Calculated properties

According to r²SCAN, Ti3VTe6 (space group R-3) has a formation energy of -0.82 eV/atom.
According to r2SCAN+D3(BJ), C12H18Cd2Cl4N6Te2 (space group P-1) has a formation energy of -0.24 eV/atom.
According to PET-OMAD-S (machine-learned potential), LaPdSn2 (space group Pnma) has a formation energy of -0.81 eV/atom.
According to SevenNet-0 (machine-learned potential), NaHoO2 (space group R-3m) has a formation energy of -2.85 eV/atom.
According to GGA-PBEsol, ClLiO4 (space group P42/nmc) has a formation energy of -0.62 eV/atom. Experimentally, ClLiO4 (Pnma) has a formation enthalpy of -91 kcal/mol (298 K).
At the WC level, HfMgO4Zn (space group Cm) (remark: doubtful: it includes the strain energy of another functional's geometry) shows a formation energy of -2.75 eV/atom.
According to GGA-PBEsol, Mn2Fe3Pt2Ni3 (space group P4/mmm) (remark: not the ground state) has a formation energy of -0.05 eV/atom.
At the rev-vdW-DF2 level, GeIn2MgO5 (space group P3m1) shows a formation energy of -1.65 eV/atom.
According to SevenNet-l3i5 (machine-learned potential), LiNa2SbSe4 (space group I-4) has a formation energy of -0.74 eV/atom.
At the r²SCAN level, CrRh2 (space group Cm) shows a formation energy of 0.04 eV/atom.
At the r2SCAN+D3(BJ) level, Hf4SSe9Sn (space group Cm) shows a formation energy of -1.34 eV/atom.
At the HSE level, HfNaNbO6Sr (space group P42/mmc) shows a formation energy of -3.08 eV/atom.
According to rVV10, Sn4Se5S3 (space group Pm) has a formation energy of -0.37 eV/atom.
At the PET-MAD-S 1.6 (machine-learned potential) level, alpha-ThSi2-type LaSi2 (space group I41/amd) shows a formation energy of -0.70 eV/atom. Measurements on LaSi2 (I41/amd) find a formation enthalpy of -0.633 eV/atom (298 K).
At the r²SCAN level, Al2AsP (space group R3m) shows a formation energy of -0.68 eV/atom.
At the MACE-MPA-0 (machine-learned potential) level, cubic HfO2 (space group Fm-3m) shows a formation energy of -3.66 eV/atom. Experimentally, HfO2 (phase not stated) has a formation enthalpy of -1113.5 kJ/mol (298 K).